Calculated properties

* solid Al(iPr-amd)2Cl, molecular crystal, space group C2/c, 2 formula units per primitive cell, hypothetical packing copied from the Ga analogue: rev-vdW-DF2 mean Al-Cl bond length 2.198 Å, mean Al-N bond length 1.982 Å, shortest intermolecular Cl-H contact 2.78 Å, shortest intermolecular H-H contact 2.20 Å, shortest intermolecular C-C contact 3.34 Å, shortest intermolecular Al-C contact 4.36 Å